Simulation summary

Formula & Space group & Case & Functional & Remark & Highest phonon wavenumber at q = 0 (without LO–TO splitting) [cm⁻¹] \\
\hline
Mg3HgSe4 & Cmmm & - & DFT-PBEsol & without LO-TO splitting & 295 \\
infinite-layer CaFeO2 & P4/mmm, no. 123 & at the lattice parameters of CaCuO2 & DFT-HSE06 & without LO-TO splitting & 670 \\
ReFePt & P3m1, no. 156 & - & DFT-HSE06 & not the ground state; doubtful; without LO-TO splitting & 276 \\
AuSn & P-6m2, no. 187 & - & DFT-PBEsol & without LO-TO splitting & 118 \\